Simulation summary

MACE-MPA-0 (machine-learned potential) gives monoclinic Sc₂InAlO₆ [Cm, No. 8] a formation energy per atom of -2.95 eV atom⁻¹.

SevenNet-l3i5 (machine-learned potential) gives trigonal PbTaCSn [P3m1, No. 156] a formation energy per atom of 0.47 eV atom⁻¹.

SevenNet-0 (machine-learned potential) predicts that trigonal ScYN₂ [P3m1, No. 156] has a formation energy per atom of -1.68 eV atom⁻¹.

DFT (LDA) gives tetragonal Ge₂CO₂ [I4̄m2, No. 119] a formation energy per atom of -0.82 eV atom⁻¹.

DFT-PBE predicts that NbRu [P4/mmm] (remark: doubtful: it includes the strain energy of another functional's geometry) has a formation energy per atom of -0.16 eV atom⁻¹.

DFT (LDA) gives orthorhombic Mn₂RuCo [Pmmm, No. 47] a formation energy per atom of 0.28 eV atom⁻¹.

DFT-PBEsol predicts that orthorhombic Ti₂CN [Pmm2, No. 25] has a formation energy per atom of -1.44 eV atom⁻¹.

DFT-PBE predicts that ZrRuGe2Si2 [C2] (remark: doubtful: it includes the strain energy of another functional's geometry) has a formation energy per atom of -0.25 eV atom⁻¹.

LAK gives rhombohedral Bi₂PtSnO₆ [R3̄, No. 148] (remark: doubtful: it includes the strain energy of another functional's geometry) a formation energy per atom of -1.12 eV atom⁻¹.

DFT-PBE gives tetragonal RuPdSi₄ [P4/mmm, No. 123] a formation energy per atom of -0.27 eV atom⁻¹.

PET-MAD-S 1.6 (machine-learned potential) predicts that Zr4S4SeTe3 [R3m] has a formation energy per atom of -1.50 eV atom⁻¹.

DFT-PBEsol predicts that tetragonal Ba₂BiNbO₆ [P4/mmm, No. 123] (remark: doubtful: it includes the strain energy of another functional's geometry) has a formation energy per atom of -2.43 eV atom⁻¹.

PBE+U gives tetragonal YPb₂Mn₃O₈ [P4/mmm, No. 123] a formation energy per atom of -2.16 eV atom⁻¹.

DFT-PBE gives PbSn3Se8 [Cmmm] a formation energy per atom of -0.04 eV atom⁻¹.

DFT-PBE gives a 2D form of Nb₃Se₄ a formation energy per atom of -0.54 eV atom⁻¹.

PBE+D3(BJ) predicts that orthorhombic PbCdSeTe [Pmm2, No. 25] has a formation energy per atom of -0.28 eV atom⁻¹.

MACE-MPA-0 (machine-learned potential) gives tetragonal Hg₅S₄Te [I4̄m2, No. 119] a formation energy per atom of -0.13 eV atom⁻¹.

optB88-vdW predicts that trigonal Ti₂SSe₃ [P3m1, No. 156] has a formation energy per atom of -1.15 eV atom⁻¹.

DFT (r2SCAN) gives orthorhombic Mg₂SnO₄ [Pbam, No. 55] (remark: doubtful: it includes the strain energy of another functional's geometry) a formation energy per atom of -2.53 eV atom⁻¹.

DFT (r2SCAN) gives tetragonal Ge₂ZrSnO₆ [P4/mmm, No. 123] (remark: doubtful: it includes the strain energy of another functional's geometry) a formation energy per atom of -1.66 eV atom⁻¹.

DFT (r2SCAN) gives trigonal HfWN [P31m, No. 157] a formation energy per atom of -0.87 eV atom⁻¹.

DFT (LDA) predicts that trigonal InCoTeSe [P3m1, No. 156] has a formation energy per atom of -0.24 eV atom⁻¹.

rev-vdW-DF2 gives orthorhombic MnTiO₂Br₂ [Pmm2, No. 25] a formation energy per atom of -1.97 eV atom⁻¹.

rSCAN gives trigonal PbSnCO [P3m1, No. 156] (remark: doubtful: it includes the strain energy of another functional's geometry) a formation energy per atom of 0.02 eV atom⁻¹.

DFT (r2SCAN) predicts that tetragonal PbSnSTe [P4/mmm, No. 123] has a formation energy per atom of -0.38 eV atom⁻¹.

PET-OMAD-S+D3(BJ) (machine-learned potential) predicts that monoclinic Cu₂Ga₂S₃Se [C2, No. 5] has a formation energy per atom of -0.60 eV atom⁻¹.

MACE-MPA-0 (machine-learned potential) predicts that monoclinic CdMn₅Te₆ [C2/m, No. 12] (remark: doubtful: it relaxed to a cell whose proportions differ from the given one's by over 8%) has a formation energy per atom of -0.16 eV atom⁻¹.

DFT (r2SCAN) predicts that KAu3S2 [C2/m] (remark: doubtful: it includes the strain energy of another functional's geometry) has a formation energy per atom of -0.38 eV atom⁻¹.

rVV10 gives orthorhombic WMoTe₄ [Pmma, No. 51] a formation energy per atom of -0.08 eV atom⁻¹.

DFT (r2SCAN) predicts that monoclinic TaNb₂PO₁₀ [Pm, No. 6] has a formation energy per atom of -2.62 eV atom⁻¹.

LAK gives orthorhombic PdAuSn₈ [C222, No. 21] (remark: doubtful: it includes the strain energy of another functional's geometry) a formation energy per atom of 0.11 eV atom⁻¹.

AM05 predicts that rhombohedral HfSi₆C₄Ge₃ [R3m, No. 160] has a formation energy per atom of 0.10 eV atom⁻¹.